Computed values

crystal; space group; expt.; method; result
Ga3Ni2; P-3m1; a = 4.054, c = 4.882 Å (β', trigonal or hexagonal); PBEsol; "crystallographic density Dx 8.037 g/cc; ⟨dNN⟩ 2.416 Å; a 4.003 Å; c-axis length 4.863 Å; average first-shell bond length around the Ga site 2.605 Å"
Pd3Rh; Pm-3m; -; PBEsol; "crystallographic density Dx 12.24 g/cc; ⟨dNN⟩ 2.726 Å; a 3.855 Å; mean bond length at the Pd site for 12-fold coordination 2.726 Å; mean bond length at the Rh site for 12-fold coordination 2.726 Å"